compound  space group  system  functional  remark  result
ordered Zr0.125Ti0.875N  Cmmm  -  AM05  -  average DOS within approximately ±0.4 eV of the Fermi level 0.410 states/eV per atom
CdO  Fm-3m  As substituting for Cd, 1 in 16  N12  -  average DOS within approximately ±0.4 eV of the Fermi level 0.050 states/eV per atom
Ca6Cu14MgZn2Ag  R3m  -  r2SCAN+rVV10  -  average DOS within approximately ±0.4 eV of the Fermi level 0.448 states/eV per atom
Sc2S  P63mc  -  WC  -  average DOS within approximately ±0.4 eV of the Fermi level 0.982 states/eV per atom
Mg3Ag12Al  P4/mmm  Al_Mg⁰ (site 2 of 2), 32-atom cell  r2SCAN+SOC  -  average DOS within approximately ±0.4 eV of the Fermi level 0.297 states/eV per atom
Ca5Li  P-1  -  hybrid DFT (HSE06)  doubtful  average DOS within approximately ±0.4 eV of the Fermi level 0.877 states/eV per atom
NiCuIn3  P3m1  -  hybrid DFT (HSE06)  -  average DOS within approximately ±0.4 eV of the Fermi level 0.200 states/eV per atom
Ba2Pt2Ga2SnPbGe2  C2  -  HSE12s  -  average DOS within approximately ±0.4 eV of the Fermi level 0.308 states/eV per atom; ΔH_mix relative to BaPtGaSnGe (Aem2) and BaPtGaPbGe (Aem2) 2.521 meV atom⁻¹